Computed values

transition-state theory on HSE06-D3(BJ)//r2SCAN+rVV10 predicts that the reaction ethanedithiol → C2H5S2* + H* (by S-H scission, opening one of the surface's Si-O bonds; ethanedithiol = 1,2-ethanedithiol) on amorphous SiO$_2$ with 4.1×10¹⁴ OH/cm² (1.45 nm² cell, gas at 10 Pa) (remark: r2SCAN+rVV10 missed its lab check on sticking probabilities; one patch of a glass that a learned potential made; the product can fall back, so it assumes a further step that takes 1 s; the slab has a lower form) has a log10 of the net rate per site in s⁻¹, ignoring competing reactions (150 °C) of -7.5, a log10 of the net rate per site in s⁻¹, ignoring competing reactions (250 °C) of -8.7, a log10 of the net rate per site in s⁻¹, ignoring competing reactions (350 °C) of -9.5 and a log10 of the net rate per site in s⁻¹, ignoring competing reactions (450 °C) of -10.0.